Simulation summary

| compound | space group | system | theory | longest distance from Pt to its first shell of neighbours [Å] | mean transverse strain [%] |
|---|---|---|---|---|---|
| Pt4GeSi3 | #6 | -1.6% uniaxial strain parallel to [010] | DFT (PBE) | 3.062 | 0.624 |